DFT results

Within r2SCAN, Co9S8 [Fm-3m] is found to have an elastic constant C11 of 221 GPa, an elastic constant C12 of 63.4 GPa and an elastic constant C44 of 68.1 GPa.
Within r²SCAN+rVV10, C10H16N2O4 [P21] is found to have an elastic constant C11 of 19.3 GPa, an elastic constant C12 of 9.2 GPa, an elastic constant C13 of 8.7 GPa, an elastic constant C22 of 16.9 GPa, an elastic constant C23 of 12.0 GPa and an elastic constant C33 of 13.7 GPa.